First-principles data

Formula	Symmetry	Case	Method	Remark	Result
AgZnIn<sub>2</sub>	R-3m, No. 166	-1.2% (0001) biaxial strain	LDA	-	DOS within ~0.2 eV of E<sub>F</sub> 0.310 states/eV per atom; average v<sub>F</sub> 9.645 10⁵ m/s
SrCu	R-3m, No. 166	(0001) biaxial strain, ε<sub>∥</sub> = +1.5%, ε<sub>⊥</sub> = 0	r2SCAN	-	DOS within ~0.2 eV of E<sub>F</sub> 0.547 states/eV per atom; average v<sub>F</sub> 5.257 10⁵ m/s; total energy per atom referenced to zero strain 3.091 meV atom⁻¹; mean biaxial stress (tension positive) 1.093 GPa
ScPtCuSn	F-43m	-	r2SCAN+D3(BJ)-ATM	-	DOS within ~0.2 eV of E<sub>F</sub> 0.321 states/eV per atom; average v<sub>F</sub> 5.422 10⁵ m/s
CuAu<sub>2</sub>Sn<sub>4</sub>	R-3m, No. 166	-	r2SCAN	-	DOS within ~0.2 eV of E<sub>F</sub> 0.389 states/eV per atom
ScNbRuIn	P4mm, No. 99	+1.6% axial strain in the [100] direction	HSE06	-	DOS within ~0.2 eV of E<sub>F</sub> 0.493 states/eV per atom; average v<sub>F</sub> 4.331 10⁵ m/s
Cr3Ni	Pm-3n	-	r2SCAN	-	DOS within ~0.2 eV of E<sub>F</sub> 1.396 states/eV per atom
Ta4Pd3Au	Pm	+1% biaxial strain in the (100) plane	PBEsol	-	DOS within ~0.2 eV of E<sub>F</sub> 0.666 states/eV per atom
Ni<sub>5</sub>GaSe<sub>2</sub>	I4/mmm, No. 139	-	vdW-DF-cx	-	DOS within ~0.2 eV of E<sub>F</sub> 0.543 states/eV per atom
YAl	Cmcm	-	PBEsol	-	DOS within ~0.2 eV of E<sub>F</sub> 1.180 states/eV per atom; average v<sub>F</sub> 2.694 10⁵ m/s; Voigt–Reuss–Hill shear modulus 36.76 GPa; Hill-averaged Young's modulus 92.02 GPa; Poisson's ratio (Hill) 0.252; isotropic aggregate V<sub>P</sub> 5.234 km s⁻¹
Al3Ni4	I4/mmm	on the lattice of Ti3Ni4	OFR2	-	DOS within ~0.2 eV of E<sub>F</sub> 0.676 states/eV per atom
CoNi<sub>2</sub>Al<sub>3</sub>	P4/mmm, No. 123	-	r2SCAN+SOC	-	DOS within ~0.2 eV of E<sub>F</sub> 0.440 states/eV per atom
TaPd6Al	P4/mmm	+2% uniaxial strain along [001], other dimensions held	revTPSS	-	DOS within ~0.2 eV of E<sub>F</sub> 0.133 states/eV per atom
Hf<sub>2</sub>NbSb	Ama2, No. 40	in the Ti<sub>2</sub>NbSb lattice	PBEsol	-	DOS within ~0.2 eV of E<sub>F</sub> 1.059 states/eV per atom
La<sub>3</sub>Mg<sub>4</sub>Lu	P4/mmm, No. 123	-	HSE06	-	DOS within ~0.2 eV of E<sub>F</sub> 0.927 states/eV per atom
CoPt4Ni3	I4/mmm	-	TPSS	-	DOS within ~0.2 eV of E<sub>F</sub> 1.212 states/eV per atom; spin polarization near E<sub>F</sub> -60.65 %; maximum site-projected spin moment 1.944 μB
Cs<sub>2</sub>CrBr<sub>6</sub>	Fm-3m, No. 225	uniaxial [110] strain of +3%, laterally clamped	MS-B86bl	-	DOS within ~0.2 eV of E<sub>F</sub> 1.713 states/eV per atom; spin polarization near E<sub>F</sub> 52.41 %; maximum site-projected spin moment 2.819 μB
Ir7Al	I4/mmm	on the lattice of Ni7Al	HSE06	-	DOS within ~0.2 eV of E<sub>F</sub> 0.404 states/eV per atom
Ti<sub>4</sub>GaC<sub>2</sub>O	P-6m2, No. 187	-	HSE06	-	DOS within ~0.2 eV of E<sub>F</sub> 0.277 states/eV per atom; Voigt–Reuss–Hill shear modulus 145.6 GPa; Hill-averaged Young's modulus 348.4 GPa; elastic stiffness c11 411.4 GPa; elastic stiffness c12 84.17 GPa; elastic stiffness c13 88.17 GPa
RuGa	Immm, No. 71	-	HSE06	-	DOS within ~0.2 eV of E<sub>F</sub> 0.426 states/eV per atom; average v<sub>F</sub> 6.862 10⁵ m/s
HfNi<sub>2</sub>Zn	P4/mmm, No. 123	-	PBEsol	-	DOS within ~0.2 eV of E<sub>F</sub> 0.637 states/eV per atom; average v<sub>F</sub> 4.055 10⁵ m/s; Voigt–Reuss–Hill shear modulus 53.62 GPa; Hill-averaged Young's modulus 144.8 GPa; elastic stiffness c11 196.9 GPa; elastic stiffness c12 139.0 GPa
CrRh<sub>4</sub>	I4/m, No. 87	(001) biaxial strain, ε<sub>∥</sub> = -3%, ε<sub>⊥</sub> = 0	r2SCAN	-	DOS within ~0.2 eV of E<sub>F</sub> 0.856 states/eV per atom; spin polarization near E<sub>F</sub> 27.92 %; maximum site-projected spin moment 2.647 μB; total energy per atom referenced to zero strain 46.21 meV atom⁻¹; mean biaxial stress (tension positive) -19.21 GPa
Ru3Ni2	R-3m	-	r2SCAN	-	DOS within ~0.2 eV of E<sub>F</sub> 1.118 states/eV per atom; spin polarization near E<sub>F</sub> -28.78 %; maximum site-projected spin moment 0.716 μB
RhCu2Al4	Cmmm	+1% biaxial strain in the (001) plane	optB86b-vdW	-	DOS within ~0.2 eV of E<sub>F</sub> 0.243 states/eV per atom
PdAuIn	I4mm	-2.25% uniaxial strain along [001]	HSE06	-	DOS within ~0.2 eV of E<sub>F</sub> 0.275 states/eV per atom; average v<sub>F</sub> 13.36 10⁵ m/s
SrIrNi	Imma, No. 74	+1.6% axial strain in the [100] direction	HSE06	-	DOS within ~0.2 eV of E<sub>F</sub> 0.489 states/eV per atom; total energy per atom referenced to zero strain 1.990 meV atom⁻¹; stress along the uniaxial loading direction (positive for tension) 2.226 GPa
La<sub>4</sub>SnPTe<sub>2</sub>	P2/m, No. 10	-	r2SCAN	-	DOS within ~0.2 eV of E<sub>F</sub> 0.345 states/eV per atom; Voigt–Reuss–Hill shear modulus 33.05 GPa; Hill-averaged Young's modulus 83.20 GPa; Poisson's ratio (Hill) 0.259; isotropic aggregate V<sub>P</sub> 4.115 km s⁻¹; polycrystalline shear wave velocity 2.347 km s⁻¹
BaAg2	P6/mmm	-	PBEsol+D3(BJ)	-	DOS within ~0.2 eV of E<sub>F</sub> 0.393 states/eV per atom; average v<sub>F</sub> 5.816 10⁵ m/s
LaScP<sub>2</sub>	R-3m, No. 166	-	HSE06	-	DOS within ~0.2 eV of E<sub>F</sub> 0.072 states/eV per atom
Ba5AuZn4	P4/mmm	-1.5% uniaxial strain along [100]	PBEsol	-	DOS within ~0.2 eV of E<sub>F</sub> 0.841 states/eV per atom; total energy per atom referenced to zero strain 0.700 meV atom⁻¹; stress along the uniaxial loading direction (positive for tension) -0.539 GPa
BaScIrO<sub>6</sub>	P312, No. 149	-	LDA	-	DOS within ~0.2 eV of E<sub>F</sub> 0.756 states/eV per atom; spin polarization near E<sub>F</sub> 40.45 %; maximum site-projected spin moment 0.806 μB
HfV<sub>3</sub>Pb<sub>2</sub>C<sub>2</sub>	P3m1, No. 156	-	LAK	-	DOS within ~0.2 eV of E<sub>F</sub> 0.522 states/eV per atom
Cs<sub>2</sub>RbNbOF<sub>5</sub>	I4mm, No. 107	-	SCAN+rVV10	doubtful: a missing or small moment may come from starting with too little spin, or none	DOS within ~0.2 eV of E<sub>F</sub> 0.551 states/eV per atom